Simulation summary

MACE-MPA-0 (machine-learned potential) predicts that Zr2VCN2 [I4mm, tetragonal] has a lowest zone-centre optic mode frequency (negative when imaginary) of 68.24 cm-1. rigid-ion Morse (force field) gives Sn2ZrBa3O9 [P-3m1, trigonal] a lowest zone-centre optic mode frequency (negative when imaginary) of 105.9 cm-1. PET-MAD-S 1.6+D3(BJ) (machine-learned potential) predicts that indium(II) sulfide [R3m, rhombohedral] has a lowest zone-centre optic mode frequency (negative when imaginary) of 42.28 cm-1. PW91 gives a sheet of AlCl3 a lowest zone-centre optic mode frequency (negative when imaginary) of 106.7 cm-1.